Task: estimate the HSE06 result for interstitial Ru in 2H-MoSe2 (space group P63/mmc) (remark: a lower state may be missing; less sure for a partly filled d or f shell; this method missed its lab check).
Answer: charge-state transition level (0/−1) referenced to the VBM 0.96 eV and charge-state transition level (0/−1) under the CBM 0.45 eV

Task: estimate the harmonic transition-state theory on r²SCAN+rVV10//rev-vdW-DF2 result for the reaction SiOC(CH3)(CHC(CH3)(O))* → acac* + Si* on Rh(111) (acac: acetylacetonate) (remark: the same calculation in rev-vdW-DF2 missed its lab check on barriers; the slab's lower magnetic state isn't used).
Answer: decadic logarithm of the forward rate coefficient in s⁻¹ at 200 °C 3.8, decadic logarithm of the forward rate coefficient in s⁻¹ at 300 °C 5.5, decadic logarithm of the forward rate coefficient in s⁻¹ at 400 °C 6.7 and log10 of the reverse reaction rate per site in s⁻¹ at unit coverages and 300 °C 7.9

Task: estimate the rev-vdW-DF2 result for adsorbed H atom on Si-terminated t-MoSi2(112).
Answer: Bader charge on the adsorbate (net) -0.62 e, adsorption-induced work function change at a coverage of one adsorbate per 1.24 nm² 0.03 eV and largest harmonic frequency of the adsorbed species 2010 1/cm

Q: What does HSE06-D3//r²SCAN+rVV10 give for BF3/hydroxylated bixbyite Y2O3(111), bridging OH density 3.1 nm⁻² (molecularly adsorbed at 0.52 per nm²) (remark: not checked against measurements)?
A: The adsorption energy (negative if bound) is -3.05 eV.

Q: What does PBE0-D3(BJ)//ωB97X-D3(BJ) give for the gas-phase reaction Hf(CH3)2Cp2 + SiCl(OSiH3)3 → Hf(CH3)Cp2Cl + Si(CH3)(OSiH3)3 (second reactant: a molecular model of a chloride; surface modeled: silica) (remark: not checked against measurements; part of the path wasn't followed, so the barrier may be higher)?
A: The enthalpy of activation at 298 K (singlet pathway, from separated reactants) is 96.8 kJ/mol.

Task: estimate the HSE06 on r²SCAN geometries result for a Ga atom (bonded to 4 O; 3.88 Å from the defect) at interstitial H (charge -1; as H on metal; nearest metals Zn at 1.6 Å, Zn at 1.7 Å, Zn at 2.7 Å, Zn at 3.0 Å and Zn at 3.0 Å) in amorphous indium gallium zinc oxide with an atomic ratio of In:Ga:Zn = 1:3:6 (remark: such values missed their lab check; a learned potential made the glass; usually not the lowest form at this charge).
Answer: C_Q(⁷¹Ga) 23.1 MHz

Task: estimate the r²SCAN+rVV10//rev-vdW-DF2 result for the reaction Ti(cyclo[CCHCHCHCHCH])* → Ti* + cyclo[CCHCHCHCHCH]* on Al-terminated γ-TiAl(110) (remark: this method puts whole depositions too far uphill; the energy of spin polarization is rev-vdW-DF2's; the slab's lower magnetic state isn't used).
Answer: Δ_rE for separately adsorbed species 1.97 eV

Task: estimate the HSE06 on r²SCAN geometries result for an O atom (neighbours Zn at 1.90 Å (which has 4 O), In at 2.07 Å (4 O), In at 2.15 Å (5 O); 2.91 Å from the defect) at an O vacancy holding two H (charge 0; as two H on metals; the missing O was bonded to 2 In and 1 Ga; nearest metals Ga at 1.9 Å, In at 2.3 Å, In at 2.3 Å, In at 3.5 Å and Zn at 4.0 Å) in low-density a-InGaZnO4 (ρ = 4.75 g/cm³) (remark: such values missed their lab check; a learned potential made the glass).
Answer: ¹⁷O quadrupole coupling constant (C_Q) 5.12 MHz and asymmetry parameter of the nuclear quadrupole interaction 0.76

Q: What does transition-state theory on ωB97M-V//r²SCAN+rVV10 give for the reaction O-H* + Ru(EtCp)2 → O-Ru(EtCp)* + EtCpH (Ru(EtCp)2 = bis(ethylcyclopentadienyl)ruthenium) at a full inhibitor layer of acetylacetone (enol) (bound by Hacac + OH* → C5H7O2* + H2O; 3.0 per nm²), less one molecule per cell, on hydroxylated monoclinic ZrO2(-111) facet bearing 4.5 bridging OH groups per square nanometer (in-plane cell area 1.33 nm², pressure of the gas 10 Pa) (remark: not checked against measurements; no saddle was found; the products lie above the transition state; the reference layer relaxed to a lower form; with estimated vibrations)?
A: The log10 of the probability of reaction per gas-surface collision at 250 °C is -18.3.

Q: What does transition-state theory on rev-vdW-DF2//r²SCAN+rVV10 give for the reaction [C2H5S]* + HfCl4 → Cl* + [C2H5S]HfCl3 at a full inhibitor layer of ethanethiol (bound by EtSH + OH* → C2H5S* + H2O; 3.3 per nm²), less one molecule per cell, on a-HfO2 (6.7 OH/nm²) (in-plane cell area 1.19 nm², pressure of the gas 10 Pa) (remark: not checked against measurements; in the adsorbed product the ligand only bridges to the surface; one patch of a glass that a learned potential made; with estimated vibrations)?
A: The activation energy from the local Arrhenius slope for gaseous product desorption at 250 °C is 1.38 eV and the log10 of the rate coefficient for desorption of the gaseous product in s⁻¹ at 250 °C is 6.7.

Q: What does r²SCAN-D4//ωB97X-D3(BJ) give for gaseous Si(OMe)4 (name: tetramethoxysilane) (remark: not checked against measurements)?
A: The IE_v is 9.40 eV and the adiabatic ionization energy is 9.02 eV.

Q: What does r²SCAN with HSE06 band edges give for a Gd dopant on a Si site in β-Si3N4 (dopant-favourable growth limit, (Δμ_Gd, Δμ_Si) = (-3.13, -1.6) eV with respect to the elements) (remark: not converged with the cell's size; the guest's 4f shell is frozen; not checked against measurements)?
A: The formation energy in the 0 charge state with the Fermi level at the valence band maximum is 5.29 eV, the formation energy in the -1 charge state with the Fermi level at the valence band maximum is 6.70 eV and the midgap formation energy is 3.82 eV.

Task: estimate the r²SCAN+rVV10 result for perovskite SrTiO3 ((111) film clamped to the lattice of SrMoO3, space group Cc) (remark: not checked against measurements; functionals give different space groups).
Answer: effective coordination number (ECN) of titanium 5.7, largest titanium shift from the ideal position 0.13 angstrom and largest oxygen shift from the ideal position 0.13 angstrom

Q: What does rev-vdW-DF2 give for the reaction Ta(N(CH3)2)2* → Ta(N(CH3)2)* + N(CH3)2* on Al-terminated Al3Ta(110) (remark: this method missed its lab check)?
A: The forward activation barrier from the adsorbed reactant is 1.10 eV.

Task: estimate the r²SCAN result for Sb on P's site in zinc-blende AlP (space group F-43m) (neutral).
Answer: distance between Sb and its 4 nearest Al neighbours 2.58 angstrom and force constant k of the Sb–Al stretch (4 nearest Al atoms) 7.1 eV/Å²

Task: estimate the scalar-relativistic r²SCAN result for a pair of neutral La and Os atoms in vacuum (Φ = V/V_C, with V_C the bare-nucleus Coulomb repulsion, lowest electronic state found) (remark: not checked against measurements; r2SCAN's free La atom has a configuration that isn't the lowest in CCSD(T); lacks spin-orbit coupling, which matters here).
Answer: screening function at an interatomic distance of 1.1 Å 0.00338, screening function at an interatomic distance of 1.2 Å 0.00223, screening function at an interatomic distance of 1.3 Å 0.00144, screening function at an interatomic distance of 1.4 Å 0.000893, screening function at an interatomic distance of 1.5 Å 0.000511 and screening function at an interatomic distance of 1.6 Å 0.000247